According to TASK, the H interstitial near the amorphous HfO<sub>2</sub>/monolayer WSe<sub>2</sub> interface (4.0 Å into the amorphous HfO2 from interface 1, bonded to 1 O at charge +1, bonded to 2 Hf at charge -1) (remark: one site in one model; shallow levels aren't counted) has a ground-state charge for an electron chemical potential at the VBM of monolayer WSe<sub>2</sub> of 1 e and a thermodynamically stable charge state q at E<sub>F</sub> = E<sub>c</sub> of monolayer WSe<sub>2</sub> of -1 e.